crystal; space group; method; result
Hg2BaAs2; No. 139; r2SCAN; "theoretical density 8.66 g/cm3; energy above the convex hull of competing phases 123 meV atom⁻¹; cohesive energy Ec 2.21 eV per atom; Fermi-level density of states 0.22 per eV per atom"
AlCd4PS4; No. 82; r2SCAN; electron effective mass m* 0.18 m₀